Q: What does r2SCAN give for Hf$_{5}$Ga$_{2}$B$_{3}$ (R$\bar{3}$m, rhombohedral) (in the Hf$_{5}$Ga$_{2}$C$_{3}$ lattice)?
A: The avg. NN distance r$_{NN}$ is 2.412 Å and the mean B-site bond distance (CN = 6) is 2.318 Å.

Task: estimate the TASK result for Ba$_{2}$CdF$_{6}$ (I4/mmm, tetragonal) (remark: doubtful).
Answer: harmonic mean of the directional hole effective masses 1.637 m_e

Task: estimate the PBEsol result for Hf6SnBi2 (P-62m) (P-62m order with 42% unlike pairs).
Answer: electronic DOS in a window of about ±0.4 eV centered on the Fermi energy 0.688 states/eV per atom

Q: What does PBEsol+SOC give for Co$_{4}$Ni$_{4}$N (I4/mmm, tetragonal)?
A: The net magnetization is 0.81 μB/atom.

Q: What does r²SCAN+rVV10+SOC give for C$_{10}$H$_{9}$BrClNO$_{2}$ (P2$_{1}$, monoclinic) (external pressure of 2 GPa)?
A: The harmonic mean of the directional hole effective masses is 3.053 m_e.

Q: What does r2SCAN give for tetragonal PtPdCdGe2 (I-4m2)?
A: The atomic volume is 18.4 Å3/atom.

Task: estimate the PBEsol result for BaSeP$_{2}$O$_{8}$ (C2/m, monoclinic) (under biaxial strain of -3% in the (001) plane).
Answer: atomic volume 13.3 Å3/atom

Task: estimate the r2SCAN result for Sc$_{6}$PSb$_{5}$ (C2/m, monoclinic).
Answer: atomic volume 24.3 Å3/atom